Computed values

At the MACE-MPA-0 (machine-learned potential) level, silver indium disulfide (AgInS2) (#166) shows an E_form of -0.36 eV atom⁻¹.